DFT results

Compound	System	Method	Remark	Shortest interfacial I–Si bond, adsorbate I to surface Si [angstrom]
adsorbed atomic I on Si-terminated Mo3Si(110) precovered with 17.0 × 10¹⁴ O atoms/cm²	supercell area of 1.35 nm²	rev-vdW-DF2	the surface itself rearranges; the layer rearranges into a lower form than its reference; an adsorbed state may be short-lived; the layer has a lower arrangement that the search missed; the search may have missed a lower arrangement of the layer; may include a further rebuilding of the surface	2.38